Simulation summary

Within r2SCAN+rVV10 with HSE06 band edges, monolayer GaS on Ca2N (remark: this method failed a lab check: a barrier's change between two contacts, against spectra) is found to have an n-SBH of 0.292 eV and a p-SBH of 2.98 eV.
PtGe on a SiGe(110) substrate was studied in r2SCAN with HSE06 band edges, where its n-SBH equals 1.08 eV and its p-SBH equals -0.0454 eV.
Within r2SCAN+rVV10 with HSE06 band edges, C2/m TaAs2(10-1) on P63mc CuI(10-10) (remark: this method failed a lab check: a barrier's change between two metals on one substrate) is found to have an n-SBH of 2.14 eV and a p-SBH of 0.458 eV.
Within r2SCAN+rVV10 with HSE06 band edges, a film of delafossite PtCoO2(11-20) on rhombohedral CuAlO2(11-20), lattice match 2 (remark: this method failed a lab check: a barrier's change between two metals on one substrate) is found to have an n-SBH of 2.17 eV and a p-SBH of 1.32 eV.
Within r2SCAN+rVV10 with HSE06 band edges, a film of cubic TaIr3(100) on orthorhombic CaZrO3(010) (remark: this method failed a lab check: a barrier's change between two metals on one substrate) is found to have an n-SBH of 2.08 eV and a p-SBH of 3.56 eV.
Within r2SCAN with HSE06 band edges, Ca5Si3 on a Si(110) substrate is found to have an n-SBH of 0.598 eV and a p-SBH of 0.521 eV.
Within r2SCAN+rVV10 with HSE06 band edges, a film of orthorhombic Mo2C(010) on trigonal MgO2H2(0001) (remark: this method failed a lab check: a barrier's change between two metals on one substrate) is found to have an n-SBH of 1.79 eV and a p-SBH of 4.75 eV.
Lu on an InGaP2(001) substrate was studied in r2SCAN with HSE06 band edges (remark: this method failed a lab check: a barrier's change between two contacts on one III–V crystal; this method failed a lab check: a barrier's change between two nitrides or other such compounds on Si or Ge), where its n-SBH equals 0.463 eV and its p-SBH equals 1.27 eV.
single-layer MoSSe (Se side down) contacted by Au(111) was studied in r2SCAN+rVV10 with HSE06 band edges (remark: this method failed a lab check: a barrier's change between two contacts, against spectra), where its n-SBH equals 0.924 eV and its p-SBH equals 1.02 eV.
a film of hexagonal Ru(10-10) on cubic BaF2(111), lattice match 2 was studied in r2SCAN+rVV10 with HSE06 band edges (remark: this method failed a lab check: a barrier's change between two metals on one substrate), where its n-SBH equals 3.02 eV and its p-SBH equals 5.81 eV.
single-layer MoSe2 contacted by Cd(10-10) was studied in r2SCAN+rVV10 with HSE06 band edges (remark: this method failed a lab check: a barrier's change between two contacts, against spectra), where its n-SBH equals 0.531 eV and its p-SBH equals 1.27 eV.
Within r2SCAN+rVV10 with HSE06 band edges, a film of 1T-PdTe2(0001) on rhombohedral ZrCl2(0001), lattice match 2 (remark: this method failed a lab check: a barrier's change between two metals on one substrate) is found to have an n-SBH of 1.16 eV and a p-SBH of 0.213 eV.